Computed values

Ti(HCl)Cp(NH)Cl adsorbed on N/Ti-terminated TiN(100) by rev-vdW-DF2 (remark: some starts fell apart, so it may be short-lived) => net Bader charge on the adsorbate -0.25 e, work function change on adsorption (one adsorbate per 1.07 nm²) 1.04 eV, highest harmonic wavenumber of the adsorbate 3445 cm-1
atomic Mo adsorbed on Mo(110) precovered with 10.7 O per nm², 1.12 nm² cell by rev-vdW-DF2 (remark: the layer has a lower arrangement that the search missed) => net Bader charge on the adsorbate 0.69 e, work function change on adsorption -0.46 eV, highest harmonic wavenumber of the adsorbate 248 cm-1
Mo((CH3)3CN)N adsorbed on Mo/N-terminated β-Mo2N(001) by rev-vdW-DF2 (remark: the program warned about an electronic state) => net Bader charge on the adsorbate -1.02 e, work function change on adsorption (one adsorbate per 1.08 nm²) -0.21 eV, highest harmonic wavenumber of the adsorbate 3020 cm-1
Si(nPr)Cl3 adsorbed on hydroxylated α-Al2O3(0001), with 15.3 bridging OH per nm², associative (non-dissociative) adsorption at 0.73 nm⁻² by r²SCAN+rVV10 => net Bader charge on the adsorbate 0.01 e, vacuum level shift on adsorption 0.19 eV
CH3N(CH)CH2CN(CH3)CH3_ads on cobalt (0001) by rev-vdW-DF2 => net Bader charge on the adsorbate -0.74 e, work function change on adsorption (one adsorbate per 0.85 nm²) -1.84 eV, highest harmonic wavenumber of the adsorbate 3019 cm-1
H2S adsorbed on bare Re(0001), coverage 0.95 per nm², intact by r²SCAN+rVV10 (remark: at best metastable, as a reacted form is lower in r2SCAN+rVV10) => net Bader charge on the adsorbate -0.14 e, work function change on adsorption -0.75 eV
benzene adsorbed on fluorinated monoclinic HfO2(-111), with 18.3 F per nm², coverage 0.76 per nm², intact by r²SCAN+rVV10 (remark: the surface is metastable, as it has a lower form) => net Bader charge on the adsorbate 0.05 e, vacuum level shift on adsorption -0.16 eV
Co(cyclo[CCHCHCHCH]) adsorbed on Si-terminated CoSi2(111) precovered with 2.0 Co(Cp) per nm², 1.49 nm² cell by rev-vdW-DF2 => net Bader charge on the adsorbate -0.71 e, work function change on adsorption 0.00 eV, highest harmonic wavenumber of the adsorbate 3135 cm-1
adsorbed MoOCl4 on tetragonal MoSi2(112) (Si termination, 19.4 Mo/nm² preadsorbed), slab area 1.24 × 10⁻¹⁴ cm² per cell by rev-vdW-DF2 (remark: the surface itself rearranges; the layer rearranges into a lower form than its reference; an adsorbed state may be short-lived; it may split as it lands) => net Bader charge on the adsorbate -1.99 e, work function change on adsorption 1.02 eV, highest harmonic wavenumber of the adsorbate 537 cm-1
CHC/θ-CuAl2(001) (Al termination, O precoverage 13.7 nm⁻²), slab area 1.46 × 10⁻¹⁴ cm² per cell by rev-vdW-DF2 (remark: the surface itself rearranges; the layer rearranges into a lower form than its reference; the layer has a lower arrangement that the search missed; may include a further rebuilding of the surface) => net Bader charge on the adsorbate -0.81 e, work function change on adsorption -0.25 eV, highest harmonic wavenumber of the adsorbate 3306 cm-1
SiH3(NiPr2) adsorbed on bare θ-TaN(0001), ending in Ta, associative (non-dissociative) adsorption at 1.12 nm⁻² by r²SCAN+rVV10 (remark: the surface is metastable, as it has a lower form; at best metastable, as a reacted form is lower in r2SCAN+rVV10) => net Bader charge on the adsorbate -1.11 e, work function change on adsorption -1.66 eV
NiCp2 adsorbed on α-cristobalite SiO2(101) with 4.9 single silanols per nm², associative (non-dissociative) adsorption at 0.61 nm⁻² by r²SCAN+rVV10 => net Bader charge on the adsorbate 0.03 e, vacuum level shift on adsorption -0.44 eV, magnitude of the adsorbate's Hirshfeld spin moment 1.98 μB
CH3OH adsorbed on Ru(0001) precovered with 1.3 PhEt per nm², 1.59 nm² cell, PhEt: ethylbenzene by rev-vdW-DF2 => net Bader charge on the adsorbate -0.02 e, work function change on adsorption -0.27 eV, highest harmonic wavenumber of the adsorbate 3441 cm-1
adsorbed SiH2 on bare Rh(111), associative (non-dissociative) adsorption at 1.01 nm⁻² by r²SCAN+rVV10 (remark: partly dissociated, with a bond stretched by over 18%; at best metastable, as a reacted form is lower in r2SCAN+rVV10) => net Bader charge on the adsorbate 0.65 e, work function change on adsorption -0.12 eV
CH3CH2CH* on Co/Si-terminated CoSi(100) by rev-vdW-DF2 => net Bader charge on the adsorbate -0.78 e, work function change on adsorption (one adsorbate per 1.17 nm²) -0.47 eV, highest harmonic wavenumber of the adsorbate 3021 cm-1
NH3 adsorbed on fluorinated MgO(111), with 13.1 bridging F per nm², associative (non-dissociative) adsorption at 1.09 nm⁻² by r²SCAN+rVV10 => net Bader charge on the adsorbate 0.03 e, vacuum level shift on adsorption -0.71 eV